Q: What does r²SCAN give for Hf6InN [R-3]?
A: The density of states N(E) averaged over approximately E_F ± 0.4 eV is 0.712 states/eV per atom.

Q: What does GGA-PBEsol give for neutral Fe_Ge in ThFe2Ge2 [I4/mmm] (supercell size: 25 atoms)?
A: The density of states N(E) averaged over approximately E_F ± 0.4 eV is 0.890 states/eV per atom, the spin polarization near E_F is -1.59 %, the M_tot per cell is 3.461 μB and the largest on-site spin moment is 1.725 μB.

Task: estimate the GGA-PBEsol result for Cd_Tl in Tl2TcF6 [P-3m1] (1/6 substitution) (remark: doubtful: the average over energy may be far from the value at the Fermi level itself, and can even change the other way).
Answer: density of states N(E) averaged over approximately E_F ± 0.4 eV 0.917 states/eV per atom

Q: What does HSE06 give for ordered Al0.5Ga0.5BiS2 [C2/m]?
A: The density of states N(E) averaged over approximately E_F ± 0.4 eV is 0.092 states/eV per atom.

Q: What does GGA-PBEsol give for Y5Co2Cu [Fmmm] (remark: doubtful: it relaxed to a cell whose proportions differ from the given one's by over 8%)?
A: The density of states N(E) averaged over approximately E_F ± 0.4 eV is 1.050 states/eV per atom.

Q: What does MS1 give for VRuCoSi3 [R3m]?
A: The density of states N(E) averaged over approximately E_F ± 0.4 eV is 0.551 states/eV per atom.

Task: estimate the r²SCAN result for Ga substituting for Sb in Au3Sb2 [R-3m] (1 in 14).
Answer: density of states N(E) averaged over approximately E_F ± 0.4 eV 0.421 states/eV per atom

Task: estimate the r²SCAN result for neutral Sn_Pd (site 2 of 3) in Ca2Pd4Ga3Sn [P-4m2] (supercell size: 30 atoms).
Answer: density of states N(E) averaged over approximately E_F ± 0.4 eV 0.424 states/eV per atom